Relaxed structures from a DFT study of these cases:
- N on Si's site with added H near the interface of HfO2 on Si(001)
- N on Si's site near the interface of HfO2 on Si(001)

They can include metastable forms and reference structures, such as a clean host or a free molecule. Learned potentials proposed many of the starting structures, and made any amorphous part.

A periodic cell (H5Hf39NO90Si103), relaxed in r2SCAN:
238
Lattice="10.8885 0 0 0 10.8885 0 -0.3885 -0.5417 31.6355" pbc="T T T"
O 1.253 9.334 0.153
O 1.136 4.136 0.27
Si 7.588 8.378 0.4
Si 0.112 10.494 0.406
Si 5.302 10.699 0.425
Si 2.366 3.081 0.545
Si 7.377 3.179 0.745
Si 5.773 4.983 0.729
Si 10.827 5.193 0.651
Si 2.324 8.217 0.693
Si 1.187 1.32 1.682
Si 9.265 9.493 1.694
Si 6.46 1.336 1.844
Si 9.244 4.034 1.916
Si 3.913 4.126 1.934
Si 6.632 6.8 1.909
Si 3.859 9.502 1.88
Si 1.077 6.749 1.983
Si 7.939 -0.017 3.115
Si 10.661 2.606 3.142
Si 2.482 0.015 3.185
Si 5.21 8.127 3.236
Si 10.554 8.157 3.206
Si 5.139 2.665 3.287
Si 2.519 5.448 3.286
Si 7.984 5.468 3.302
Si 9.28 1.311 4.542
Si 1.117 4.019 4.534
Si 1.078 9.527 4.53
Si 6.587 9.523 4.536
Si 3.79 1.326 4.637
Si 6.552 4.065 4.582
Si 3.837 6.812 4.637
Si 9.306 6.81 4.662
Si 5.21 -0.026 5.923
Si 10.61 -0.036 5.935
Si 7.925 2.69 5.915
Si 10.681 5.399 5.93
Si 2.436 8.173 5.932
Si 2.428 2.694 5.971
Si 5.186 5.414 5.965
Si 7.901 8.17 5.956
Si 1.044 1.346 7.315
Si 6.562 1.333 7.304
Si 3.817 4.044 7.326
Si 9.283 4.061 7.271
Si 1.12 6.768 7.314
Si 6.536 6.807 7.303
Si 3.811 9.533 7.272
Si 9.258 9.507 7.333
Si 2.446 0 8.629
Si 7.928 5.435 8.613
Si 5.152 8.173 8.637
Si 7.891 -0.029 8.707
Si 5.195 2.681 8.681
Si 10.566 2.697 8.691
Si 2.464 5.401 8.694
Si 10.624 8.124 8.664
Si 3.802 1.314 10.032
Si 1.072 4.024 10.045
Si 6.595 4.084 9.985
Si 3.83 6.809 10.002
Si 9.254 6.763 10.03
Si 1.102 9.516 9.982
Si 9.207 1.35 10.098
Si 6.485 9.507 10.057
Si 5.277 5.495 11.302
Si 2.458 8.168 11.34
Si 10.665 -0.007 11.367
Si 2.444 2.661 11.406
Si 10.593 5.384 11.4
Si 7.852 8.109 11.376
Si 5.082 -0.066 11.456
Si 7.804 2.721 11.475
Si 3.802 4.234 12.546
Si 9.182 9.566 12.623
Si 1.038 6.861 12.653
Si 1.208 1.192 12.827
Si 6.212 1.493 12.822
Si 9.289 4.01 12.828
Si 6.563 6.747 12.843
Si 3.731 9.428 12.853
Si 7.799 0.134 13.863
Si 2.555 5.609 13.936
Si 10.492 8.147 13.965
Si -0.085 2.665 14.114
Si 7.913 5.336 14.225
Si 5.144 8.07 14.208
Si 4.763 3.047 14.277
Si 2.59 -0.051 14.354
Si 1.69 3.892 15.205
Si 6.514 9.687 15.235
Si 9.251 1.312 15.284
Si 1.065 9.334 15.349
N 3.303 2.96 15.403
Si 9.435 6.661 15.432
Si 6.495 3.978 15.631
Si 3.869 6.619 15.689
Si 8.042 8.328 16.439
Si 10.314 10.531 16.503
Si 0.509 5.634 16.618
Si 1.937 7.553 16.63
Si 7.736 2.313 16.77
Si 5.465 0.243 16.874
Si 3.832 2.224 16.864
H 2.074 0.949 16.983
O 9.142 9.461 17.195
Si 5.1 5.002 17.251
O 6.789 1.096 17.421
O 6.936 7.628 17.377
O 2.385 1.613 17.64
H 8.408 2.993 17.913
O 4.227 3.554 17.879
O 10.634 0.369 17.971
O 4.971 10.018 17.997
O 0.084 5.254 18.135
H 2.045 7.961 18.055
O 5.688 5.67 18.628
Hf 6.003 7.994 19.091
Hf 9.264 10.221 19.262
Hf 1.019 1.352 19.432
O 7.752 8.989 19.428
O 3.947 7.919 19.587
O 1.728 10.268 19.551
O -0.23 2.834 19.704
Hf 3.738 10.034 19.711
O 8.681 6.163 19.841
O 8.179 0.902 19.907
O 4.434 1.117 19.924
Hf 10.208 4.859 19.913
O 6.137 3.024 20.138
Hf 4.126 3.239 20.278
O 10.17 8.778 20.294
O 2.623 4.624 20.459
Hf 6.949 4.961 20.508
O 5.54 9.727 20.639
O 10.6 0.413 20.742
O 8.631 3.795 20.689
Hf 6.344 0.88 20.801
O 6.605 7.112 20.765
O 2.201 2.074 20.897
O 4.932 5.074 21.145
Hf 3.403 6.632 21.147
Hf 8.467 7.873 21.182
Hf 9.286 2.019 21.386
O 0.433 5.293 21.5
Hf 0.925 9.585 21.482
O 1.594 7.662 21.584
O 3.005 10.117 21.646
O 7.673 9.928 21.899
O 7.403 1.933 22.219
Hf 1.747 3.838 22.246
O 4.123 2.89 22.3
O 4.493 7.689 22.338
O 9.208 6.359 22.418
O -0.128 2.835 22.52
O 7.003 4.924 22.55
O 5.317 0.479 22.66
Hf 3.283 0.871 22.774
O 10.235 8.744 22.83
Hf 5.767 9.127 22.785
O 3.092 5.453 22.941
Hf 0.226 6.769 22.995
O 1.131 -0.235 23.267
Hf 5.092 4.55 23.273
O 7.492 7.986 23.251
O 9.329 0.773 23.38
O 2.093 2.278 23.623
Hf 8.689 9.78 23.728
Hf 7.919 6.036 24.039
Hf 0.28 1.503 24.085
Hf 6.838 1.508 24.123
O 0.917 5.057 24.051
O 1.692 7.749 24.342
O 6.75 10.374 24.45
O 3.367 -0.229 24.497
O 6.06 3.27 24.462
O 5.803 6.024 24.529
O 9.999 6.679 24.841
O 5.033 8.617 24.77
Hf 2.671 6.016 24.962
O 3.728 4.265 25.106
O 8.612 4.445 25.235
Hf 1.706 9.593 25.279
O 0.327 2.887 25.537
O 5.176 1.35 25.607
O 8.928 9.637 25.713
O 0.794 0.431 25.794
O 8.067 1.53 25.768
Hf -0.304 4.825 25.778
O 7.72 7.076 25.857
Hf 4.83 10.291 25.926
Hf 5.742 7.278 26.117
Hf 4.447 3.017 26.429
O 3.721 6.866 26.487
O 1.474 5.693 26.56
Hf 9.482 7.792 26.586
O 0.41 8.74 26.727
O 3.095 9.521 26.793
Hf 7.859 3.304 26.859
O 6 4.208 26.924
O 6.276 9.21 27.071
Hf 8.068 -0.133 27.326
Hf 0.538 1.849 27.364
O 2.573 2.71 27.352
O 9.839 3.403 27.358
O 9.955 6.012 27.519
O 9.873 0.522 27.864
O 4.55 0.328 27.957
O 7.138 1.697 28.016
Hf 2.428 6.71 28.145
O 6.18 6.743 28.124
O 8.965 8.922 28.221
O 1.48 0.25 28.563
O 3.748 5.295 28.657
Hf -0.027 9.751 28.722
O 4.793 2.955 28.79
O 7.887 4.324 28.752
Hf 3.157 9.965 28.836
Hf 5.924 4.902 28.908
Hf 10.165 4.649 29.029
O 1.667 8.497 29.017
O 0.594 3.003 29.09
O 6.976 -0.449 29.215
Hf 2.57 3.642 29.167
O 1.277 5.397 29.193
O 4.353 8.387 29.187
Hf 6.346 8.485 29.203
Hf 5.697 1.171 29.299
O 7.454 7.352 30.508
O 10.202 10.294 30.518
O 4.398 -0.068 30.613
O 2.779 2.454 30.762
O 5.349 4.88 30.804
H 7.191 2.299 30.891
O 9.779 5.152 30.901
H 2.595 6.992 31.178
O 6.028 9.005 31.569

A periodic cell (H5Hf39NO90Si103), relaxed in r2SCAN:
238
Lattice="10.8885 0 0 0 10.8885 0 -0.3885 -0.5417 31.6355" pbc="T T T"
O 1.242 9.314 0.159
O 1.123 4.112 0.285
Si 7.581 8.367 0.421
Si 0.112 10.488 0.393
Si 5.294 10.682 0.426
Si 2.367 3.075 0.556
Si 5.769 4.977 0.734
Si 10.827 5.187 0.652
Si 2.315 8.207 0.714
Si 7.368 3.171 0.761
Si 1.173 1.316 1.687
Si 9.258 9.497 1.698
Si 6.441 1.331 1.852
Si 9.229 4.043 1.923
Si 6.612 6.796 1.925
Si 3.841 9.508 1.895
Si 3.902 4.128 1.951
Si 1.061 6.743 2.001
Si 7.922 -0.019 3.123
Si 10.641 2.607 3.145
Si 2.458 0.018 3.2
Si 5.187 8.127 3.248
Si 10.534 8.156 3.217
Si 5.122 2.659 3.302
Si 2.502 5.444 3.307
Si 7.963 5.467 3.317
Si 1.086 4.02 4.549
Si 1.052 9.529 4.546
Si 6.561 9.528 4.546
Si 9.253 1.32 4.55
Si 6.527 4.069 4.6
Si 3.763 1.33 4.655
Si 3.81 6.819 4.655
Si 9.275 6.819 4.678
Si 5.172 -0.038 5.94
Si 10.581 -0.026 5.945
Si 7.895 2.692 5.931
Si 10.646 5.403 5.947
Si 2.404 2.708 5.988
Si 5.159 5.425 5.986
Si 2.405 8.175 5.953
Si 7.866 8.179 5.973
Si 1.033 1.343 7.324
Si 6.5 1.35 7.306
Si 9.248 4.065 7.293
Si 1.076 6.78 7.332
Si 6.503 6.819 7.331
Si 3.789 9.509 7.31
Si 9.214 9.529 7.343
Si 3.766 4.083 7.351
Si 2.426 -0.01 8.649
Si 7.886 5.445 8.637
Si 7.819 -0.01 8.7
Si 5.132 2.705 8.686
Si 10.57 2.709 8.688
Si 2.418 5.447 8.743
Si 5.107 8.14 8.709
Si 10.573 8.139 8.672
Si 9.166 1.378 10.036
Si 6.499 4.124 9.99
Si 9.214 6.782 10.047
Si 1.075 9.505 9.993
Si 3.749 1.339 10.051
Si 1.042 4.052 10.078
Si 3.772 6.805 10.14
Si 6.43 9.525 10.081
Si 10.567 -0.025 11.286
Si 2.395 2.67 11.445
Si 7.818 2.797 11.376
Si 10.58 5.434 11.427
Si 7.776 8.101 11.384
Si 5.056 0.001 11.477
Si 5.153 5.386 11.452
Si 2.393 8.222 11.466
Si 9.212 9.486 12.589
Si 0.934 1.315 12.73
Si 6.394 1.501 12.716
Si 3.808 3.985 12.828
Si 9.149 4.14 12.791
Si 1.088 6.773 12.785
Si 6.431 6.791 12.855
Si 3.65 9.615 12.942
Si 7.892 0.11 13.759
Si 10.469 8.093 13.997
Si 10.566 2.782 14.063
Si 2.552 5.432 14.137
Si 7.814 5.446 14.246
Si 5.012 8.139 14.213
Si 2.143 0.081 14.32
Si 5.147 2.727 14.381
Si 6.49 9.752 15.066
Si 9.15 1.359 15.282
Si 1.306 3.882 15.377
Si 0.906 9.327 15.439
Si 9.267 6.766 15.521
N 4.394 1.728 15.683
Si 6.512 4.111 15.707
Si 3.851 6.664 15.786
Si 2.642 1.841 15.993
Si 5.379 0.49 16.401
Si 7.872 8.493 16.442
Si 10.196 10.6 16.526
Si 0.288 5.702 16.656
Si 1.845 7.545 16.668
Si 7.661 2.375 16.798
H 4.217 9.573 16.94
O 8.976 9.583 17.185
O 6.538 1.22 17.299
O 6.6 8.081 17.339
Si 5.148 5.149 17.392
O 4.391 10.396 17.43
O 2.223 1.609 17.56
O 10.542 0.356 17.997
H 8.381 2.841 18.008
O 4.205 4.058 18.133
H 1.916 7.941 18.099
O 0.016 5.316 18.192
O 6.037 5.833 18.623
Hf 1.105 1.343 19.249
Hf 6.112 7.92 19.264
Hf 9.302 10.166 19.321
O 7.945 8.751 19.447
O 4.01 7.954 19.517
O 1.734 10.249 19.476
Hf 3.751 10.078 19.645
O -0.212 2.775 19.666
O 4.422 1.13 19.816
O 8.163 0.833 19.868
O 8.721 6.096 19.904
Hf 4.1 3.287 20.048
Hf 10.243 4.781 19.965
O 6.15 3.016 20.1
O 5.697 9.811 20.244
O 10.295 8.703 20.289
O 2.625 4.655 20.482
Hf 7.01 4.938 20.529
O 10.616 0.349 20.718
Hf 6.324 0.98 20.711
O 8.654 3.714 20.684
O 2.222 2.086 20.81
O 6.705 7.098 20.98
O 4.966 5.088 21.063
Hf 3.422 6.627 21.12
Hf 8.614 7.809 21.25
Hf 9.354 1.942 21.355
Hf 0.968 9.566 21.424
O 0.477 5.243 21.537
O 3.06 10.117 21.534
O 1.644 7.632 21.579
O 7.773 9.764 21.888
O 7.456 1.875 22.196
O 4.158 2.864 22.227
Hf 1.826 3.779 22.21
O 4.504 7.777 22.256
O 5.373 0.366 22.537
O -0.065 2.776 22.488
O 9.272 6.254 22.477
O 7.035 4.831 22.564
Hf 3.36 0.848 22.706
O 10.28 8.67 22.817
Hf 5.89 9.043 22.809
O 3.171 5.468 22.921
Hf 0.3 6.711 23.013
O 1.187 -0.294 23.237
Hf 5.11 4.478 23.208
O 9.377 0.734 23.383
O 7.596 7.926 23.387
O 2.165 2.217 23.598
Hf 8.767 9.728 23.737
Hf 0.348 1.461 24.056
Hf 6.929 1.473 24.111
O 1.004 5.009 24.067
Hf 7.958 5.946 24.059
O 1.758 7.7 24.339
O 3.451 -0.289 24.434
O 6.045 3.195 24.448
O 6.808 10.352 24.405
O 5.836 5.961 24.512
O 5.139 8.551 24.739
O 10.076 6.623 24.867
Hf 2.746 5.975 24.957
O 3.761 4.208 25.062
O 8.683 4.367 25.244
Hf 1.769 9.555 25.24
O 0.388 2.836 25.52
O 5.257 1.274 25.603
O 8.944 9.562 25.724
O 0.864 0.389 25.767
O 8.124 1.486 25.77
Hf -0.225 4.778 25.781
O 7.786 6.937 25.921
Hf 4.89 10.228 25.893
Hf 5.817 7.204 26.112
Hf 4.527 2.972 26.358
O 3.795 6.827 26.486
O 1.554 5.646 26.569
Hf 9.545 7.728 26.59
O 0.458 8.715 26.701
O 3.152 9.481 26.757
Hf 7.941 3.247 26.886
O 6.067 4.136 26.922
O 6.325 9.14 27.059
Hf 8.128 -0.198 27.339
Hf 0.613 1.8 27.342
O 2.661 2.648 27.326
O 9.923 3.358 27.366
O 10.045 5.962 27.54
O 9.94 0.471 27.838
O 4.62 0.259 27.942
O 7.215 1.634 28.034
Hf 2.51 6.66 28.146
O 6.227 6.676 28.134
O 9.035 8.873 28.228
O 1.543 0.203 28.549
O 3.825 5.231 28.63
Hf 0.029 9.705 28.711
O 4.86 2.893 28.825
O 7.947 4.263 28.764
Hf 3.206 9.917 28.803
Hf 5.982 4.833 28.915
Hf 10.266 4.601 29.036
O 1.713 8.449 29
O 0.684 2.947 29.076
Hf 2.659 3.578 29.148
O 1.368 5.34 29.211
O 4.372 8.313 29.172
Hf 6.365 8.421 29.194
O 7.024 10.362 29.217
Hf 5.752 1.106 29.288
O 7.461 7.33 30.537
O 10.235 10.287 30.5
O 4.415 -0.11 30.596
O 2.807 2.442 30.793
O 5.372 4.864 30.808
H 7.196 2.286 30.913
O 9.815 5.144 30.888
H 2.598 6.976 31.213
O 6.018 8.982 31.596

A periodic cell (H5Hf39NO90Si103), relaxed in r2SCAN:
238
Lattice="10.8885 0 0 0 10.8885 0 -0.3885 -0.5417 31.6355" pbc="T T T"
O 1.235 9.31 0.158
O 1.121 4.109 0.282
Si 7.583 8.365 0.428
Si 0.107 10.487 0.392
Si 5.294 10.68 0.425
Si 2.363 3.07 0.556
Si 10.823 5.183 0.65
Si 5.765 4.972 0.742
Si 2.31 8.204 0.711
Si 7.364 3.167 0.764
Si 1.169 1.312 1.686
Si 9.256 9.497 1.701
Si 6.438 1.325 1.853
Si 9.227 4.039 1.921
Si 6.608 6.794 1.928
Si 3.837 9.504 1.89
Si 3.896 4.123 1.952
Si 1.057 6.739 1.998
Si 7.918 -0.022 3.125
Si 10.636 2.603 3.144
Si 2.454 0.013 3.196
Si 5.182 8.124 3.247
Si 10.532 8.152 3.216
Si 5.118 2.654 3.301
Si 2.495 5.44 3.306
Si 7.96 5.463 3.315
Si 9.248 1.317 4.549
Si 1.08 4.015 4.547
Si 1.049 9.525 4.542
Si 6.555 9.524 4.545
Si 6.523 4.065 4.596
Si 3.757 1.325 4.651
Si 3.805 6.815 4.653
Si 9.271 6.815 4.675
Si 5.162 -0.042 5.938
Si 10.577 -0.031 5.94
Si 7.889 2.689 5.928
Si 10.64 5.399 5.943
Si 2.399 8.171 5.95
Si 2.399 2.702 5.983
Si 5.154 5.42 5.981
Si 7.861 8.173 5.968
Si 1.028 1.337 7.318
Si 6.492 1.347 7.299
Si 3.761 4.077 7.345
Si 9.242 4.061 7.29
Si 1.07 6.776 7.327
Si 6.5 6.812 7.326
Si 3.781 9.504 7.309
Si 9.209 9.524 7.336
Si 2.414 -0.018 8.649
Si 7.88 5.438 8.636
Si 7.811 -0.015 8.687
Si 5.125 2.7 8.681
Si 10.567 2.705 8.68
Si 2.414 5.442 8.734
Si 5.105 8.135 8.701
Si 10.565 8.132 8.667
Si 3.741 1.332 10.043
Si 9.156 1.374 10.017
Si 6.491 4.119 9.989
Si 9.207 6.778 10.045
Si 1.06 9.496 9.995
Si 1.037 4.05 10.068
Si 3.771 6.798 10.127
Si 6.429 9.519 10.071
Si 10.533 -0.036 11.276
Si 2.39 2.67 11.432
Si 7.816 2.787 11.364
Si 10.576 5.431 11.422
Si 7.769 8.096 11.383
Si 5.056 -0.005 11.462
Si 5.149 5.388 11.45
Si 2.394 8.209 11.453
Si 9.185 9.484 12.604
Si 0.909 1.314 12.692
Si 6.4 1.487 12.701
Si 3.807 3.98 12.818
Si 9.137 4.139 12.779
Si 1.093 6.765 12.778
Si 6.421 6.799 12.86
Si 3.665 9.592 12.922
Si 7.838 0.075 13.798
Si 10.539 2.764 14.045
Si 10.484 8.1 13.984
Si 2.554 5.42 14.137
Si 2.134 0.059 14.241
Si 7.813 5.453 14.239
Si 5.01 8.135 14.241
Si 5.175 2.729 14.352
Si 6.424 9.764 15.16
Si 9.123 1.351 15.272
Si 1.261 3.888 15.36
Si 0.918 9.336 15.432
Si 9.282 6.771 15.496
N 4.396 1.744 15.63
Si 6.513 4.12 15.701
Si 2.653 1.862 15.793
Si 3.843 6.649 15.79
Si 7.894 8.487 16.429
Si 10.202 -0.274 16.51
Si 5.282 0.492 16.513
Si 0.289 5.73 16.665
Si 1.859 7.557 16.666
Si 7.647 2.381 16.791
O 9.001 9.58 17.182
O 6.512 1.262 17.304
O 6.672 7.988 17.342
O 2.318 1.465 17.444
Si 5.132 5.124 17.403
O 4.226 -0.213 17.557
H 3.035 0.744 17.589
O 10.553 0.389 17.975
H 8.386 2.855 17.989
O 4.192 4.023 18.144
H 1.923 7.95 18.099
O 0.022 5.338 18.201
O 6.013 5.805 18.644
Hf 6.133 7.913 19.246
Hf 1.051 1.353 19.324
Hf 9.312 10.173 19.297
O 1.753 10.29 19.447
O 4.033 7.943 19.536
O 7.966 8.76 19.452
Hf 3.792 10.062 19.548
O -0.241 2.802 19.633
O 8.192 0.834 19.891
O 8.72 6.112 19.9
O 4.39 1.162 19.966
Hf 10.24 4.807 19.975
O 6.17 3.024 20.109
Hf 4.125 3.305 20.089
O 5.737 9.854 20.099
O 10.306 8.739 20.294
O 2.645 4.683 20.509
Hf 7.014 4.947 20.541
O -0.234 0.391 20.706
Hf 6.323 0.965 20.714
O 8.664 3.738 20.726
O 2.192 2.143 20.797
O 6.71 7.108 20.977
O 4.982 5.096 21.094
Hf 3.441 6.64 21.131
Hf 8.611 7.831 21.256
Hf 9.335 1.958 21.377
Hf 1.01 9.567 21.415
O 0.482 5.253 21.543
O 3.067 10.117 21.495
O 1.651 7.635 21.584
O 7.735 9.77 21.912
O 7.447 1.876 22.212
Hf 1.837 3.801 22.233
O 4.165 2.874 22.254
O 4.512 7.797 22.277
O 5.392 0.337 22.543
O -0.059 2.786 22.487
O 9.272 6.269 22.473
O 7.041 4.839 22.581
Hf 3.378 0.827 22.672
O 10.277 8.68 22.817
O 3.189 5.483 22.942
Hf 5.884 9.038 22.886
Hf 0.3 6.721 23.017
O 1.206 -0.299 23.225
Hf 5.119 4.485 23.232
O 9.399 0.728 23.357
O 7.604 7.931 23.408
O 2.176 2.199 23.578
Hf 8.773 9.736 23.74
Hf 0.365 1.46 24.045
Hf 6.903 1.474 24.12
O 1.012 5.013 24.067
Hf 7.965 5.952 24.066
O 1.76 7.702 24.343
O 3.475 -0.317 24.413
O 6.065 3.211 24.481
O 5.845 5.967 24.531
O 6.801 10.354 24.459
O 5.141 8.535 24.78
O 10.081 6.622 24.868
Hf 2.753 5.983 24.969
O 3.761 4.21 25.076
O 8.691 4.371 25.243
Hf 1.783 9.558 25.235
O 0.4 2.835 25.513
O 5.226 1.283 25.594
O 8.958 9.561 25.722
O 0.872 0.388 25.759
O 8.128 1.49 25.755
Hf -0.219 4.774 25.781
O 7.795 6.936 25.936
Hf 4.896 10.232 25.91
Hf 5.828 7.19 26.147
Hf 4.525 2.978 26.376
O 3.796 6.827 26.504
O 1.555 5.646 26.574
Hf 9.558 7.727 26.593
O 0.468 8.715 26.703
O 3.155 9.489 26.76
Hf 7.937 3.249 26.871
O 6.067 4.152 26.932
O 6.333 9.136 27.078
Hf 8.131 -0.203 27.333
Hf 0.614 1.798 27.337
O 2.659 2.649 27.332
O 9.92 3.352 27.356
O 10.047 5.957 27.54
O 9.941 0.47 27.831
O 4.628 0.258 27.945
O 7.208 1.63 28.013
Hf 2.506 6.655 28.158
O 6.233 6.676 28.162
O 9.041 8.874 28.227
O 1.545 0.206 28.548
O 3.824 5.227 28.642
Hf 0.033 9.707 28.711
O 4.863 2.891 28.824
O 7.953 4.254 28.764
Hf 3.209 9.919 28.809
Hf 5.987 4.828 28.927
Hf 10.255 4.593 29.034
O 1.717 8.452 29.006
O 0.676 2.943 29.073
Hf 2.651 3.577 29.155
O 1.363 5.334 29.215
O 4.378 8.319 29.18
Hf 6.371 8.429 29.212
O 7.036 10.37 29.225
Hf 5.762 1.108 29.29
O 7.473 7.331 30.546
O 10.234 10.289 30.498
O 4.419 -0.108 30.595
O 2.802 2.435 30.793
O 5.372 4.858 30.816
H 7.186 2.285 30.913
O 9.81 5.139 30.886
H 2.591 6.973 31.208
O 6.019 8.979 31.592

A periodic cell (H5Hf39NO90Si103), relaxed in r2SCAN:
238
Lattice="10.8885 0 0 0 10.8885 0 -0.3885 -0.5417 31.6355" pbc="T T T"
O 1.249 9.312 0.158
O 1.129 4.111 0.283
Si 7.591 8.368 0.424
Si 0.116 10.483 0.393
Si 5.304 10.685 0.423
Si 2.369 3.069 0.555
Si 10.828 5.181 0.648
Si 5.774 4.971 0.738
Si 2.322 8.203 0.711
Si 7.374 3.166 0.762
Si 1.178 1.31 1.686
Si 9.266 9.493 1.703
Si 6.449 1.326 1.855
Si 9.236 4.036 1.923
Si 3.907 4.119 1.95
Si 6.619 6.792 1.923
Si 3.85 9.503 1.889
Si 1.067 6.737 1.995
Si 7.93 -0.024 3.126
Si 10.648 2.601 3.146
Si 2.467 0.012 3.197
Si 5.195 8.123 3.247
Si 10.544 8.15 3.217
Si 5.13 2.653 3.303
Si 2.507 5.438 3.303
Si 7.971 5.463 3.315
Si 1.095 4.013 4.548
Si 1.063 9.522 4.544
Si 6.57 9.52 4.547
Si 9.263 1.314 4.552
Si 6.536 4.064 4.598
Si 3.772 1.322 4.655
Si 3.819 6.812 4.651
Si 9.285 6.811 4.677
Si 5.181 -0.045 5.942
Si 10.592 -0.033 5.944
Si 7.905 2.687 5.931
Si 10.656 5.396 5.947
Si 2.414 2.701 5.987
Si 5.168 5.419 5.983
Si 2.416 8.168 5.951
Si 7.877 8.17 5.972
Si 1.044 1.334 7.323
Si 6.512 1.343 7.305
Si 3.779 4.075 7.349
Si 9.259 4.056 7.294
Si 1.088 6.773 7.331
Si 6.516 6.808 7.33
Si 3.799 9.499 7.311
Si 9.227 9.521 7.341
Si 2.436 -0.019 8.65
Si 7.897 5.433 8.639
Si 7.832 -0.018 8.698
Si 5.144 2.697 8.685
Si 10.581 2.699 8.688
Si 2.432 5.438 8.741
Si 5.122 8.131 8.707
Si 10.587 8.132 8.671
Si 3.761 1.33 10.048
Si 9.178 1.367 10.037
Si 6.513 4.11 9.995
Si 9.227 6.773 10.043
Si 1.084 9.498 9.996
Si 1.058 4.041 10.074
Si 3.791 6.793 10.136
Si 6.444 9.517 10.078
Si 10.573 -0.036 11.294
Si 2.409 2.66 11.444
Si 7.827 2.777 11.383
Si 10.596 5.425 11.419
Si 7.793 8.095 11.379
Si 5.072 -0.004 11.472
Si 5.168 5.375 11.456
Si 2.418 8.217 11.458
Si 9.214 9.479 12.6
Si 0.95 1.304 12.731
Si 6.409 1.477 12.732
Si 3.83 3.962 12.831
Si 9.168 4.126 12.78
Si 1.112 6.766 12.766
Si 6.445 6.792 12.85
Si 3.676 9.607 12.939
Si 7.876 0.069 13.798
Si 10.5 8.085 13.977
Si 10.572 2.762 14.061
Si 2.566 5.417 14.117
Si 7.84 5.446 14.223
Si 5.054 8.159 14.217
Si 2.159 0.058 14.316
Si 5.151 2.691 14.4
Si 6.472 9.762 15.164
Si 9.149 1.349 15.279
Si 1.313 3.878 15.36
Si 0.922 9.316 15.436
Si 9.307 6.755 15.489
N 4.401 1.726 15.717
Si 6.546 4.102 15.677
Si 3.848 6.701 15.732
Si 2.652 1.805 15.98
Si 7.916 8.457 16.436
Si 5.322 0.454 16.546
Si 10.213 10.598 16.517
Si 0.308 5.701 16.648
Si 1.862 7.543 16.671
Si 7.673 2.374 16.805
O 9.017 9.556 17.187
O 6.553 1.251 17.32
Si 5.193 5.257 17.272
O 6.714 7.9 17.345
H 3.357 3.847 17.513
O 2.234 1.716 17.576
O 4.394 10.505 17.573
O 10.558 0.379 17.979
H 8.414 2.87 17.991
O 4.132 4.122 18.025
H 1.95 7.929 18.102
O 0.025 5.308 18.184
O 5.941 5.779 18.638
Hf 6.107 7.931 19.242
Hf 1.107 1.362 19.256
Hf 9.326 10.172 19.303
O 1.735 10.275 19.448
O 4.01 7.93 19.527
O 7.93 8.796 19.456
Hf 3.768 10.084 19.475
O -0.219 2.787 19.677
O 8.182 0.83 19.867
O 4.41 1.143 19.948
O 8.696 6.101 19.88
Hf 10.224 4.793 19.955
O 6.147 3.019 20.066
Hf 4.121 3.241 20.234
O 5.678 9.806 20.203
O 10.289 8.703 20.285
O 2.639 4.644 20.48
Hf 7.001 4.93 20.534
O 10.628 0.359 20.71
Hf 6.333 0.911 20.716
O 8.647 3.722 20.697
O 2.21 2.105 20.838
O 6.685 7.093 20.943
O 4.969 5.074 21.113
Hf 3.424 6.642 21.123
Hf 8.588 7.829 21.237
Hf 9.344 1.941 21.354
Hf 1 9.577 21.4
O 0.465 5.257 21.52
O 3.049 10.112 21.487
O 1.641 7.629 21.579
O 7.711 9.796 21.901
O 7.437 1.867 22.19
Hf 1.784 3.797 22.226
O 4.19 2.851 22.26
O 4.501 7.761 22.284
O -0.087 2.793 22.499
O 9.259 6.272 22.455
O 5.369 0.345 22.558
O 7.039 4.842 22.572
Hf 3.341 0.799 22.675
O 10.261 8.684 22.813
Hf 5.855 9.051 22.848
O 3.16 5.456 22.93
Hf 0.283 6.731 23
O 1.2 -0.292 23.222
Hf 5.12 4.504 23.25
O 9.387 0.727 23.356
O 7.58 7.936 23.368
O 2.161 2.21 23.573
Hf 8.753 9.737 23.73
Hf 0.351 1.457 24.044
Hf 6.884 1.473 24.098
O 0.983 5.014 24.053
Hf 7.96 5.966 24.054
O 1.742 7.7 24.337
O 3.451 -0.328 24.418
O 6.072 3.217 24.472
O 5.836 5.975 24.522
O 6.787 10.351 24.451
O 5.127 8.541 24.764
O 10.06 6.627 24.855
Hf 2.729 5.976 24.956
O 3.757 4.213 25.078
O 8.672 4.378 25.232
Hf 1.767 9.552 25.237
O 0.386 2.835 25.511
O 5.2 1.289 25.574
O 8.106 1.488 25.744
O 8.952 9.566 25.713
O 0.856 0.384 25.759
Hf -0.242 4.772 25.771
O 7.776 6.954 25.916
Hf 4.885 10.236 25.898
Hf 5.807 7.203 26.137
Hf 4.503 2.973 26.384
O 3.776 6.823 26.49
O 1.533 5.64 26.561
Hf 9.54 7.731 26.586
O 0.457 8.706 26.707
O 3.147 9.484 26.759
Hf 7.913 3.25 26.852
O 6.047 4.155 26.924
O 6.321 9.144 27.068
Hf 8.116 -0.195 27.32
Hf 0.595 1.798 27.335
O 2.636 2.654 27.332
O 9.896 3.348 27.346
O 10.025 5.956 27.528
O 9.926 0.469 27.831
O 4.611 0.27 27.936
O 7.19 1.637 28.002
Hf 2.477 6.652 28.142
O 6.22 6.683 28.151
O 9.022 8.873 28.22
O 1.531 0.204 28.543
O 3.801 5.237 28.645
Hf 0.021 9.705 28.707
O 4.844 2.898 28.811
O 7.936 4.26 28.752
Hf 3.202 9.918 28.803
Hf 5.97 4.835 28.916
Hf 10.223 4.59 29.024
O 1.713 8.449 29.001
O 0.652 2.945 29.07
Hf 2.627 3.583 29.153
O 1.336 5.336 29.201
O 4.389 8.342 29.188
Hf 6.379 8.435 29.205
O 7.026 10.381 29.213
Hf 5.746 1.114 29.282
O 7.478 7.334 30.54
O 10.233 10.278 30.499
O 4.424 -0.096 30.599
O 2.797 2.437 30.785
O 5.374 4.854 30.811
H 7.193 2.282 30.912
O 9.804 5.129 30.885
H 2.602 6.972 31.206
O 6.032 8.987 31.591
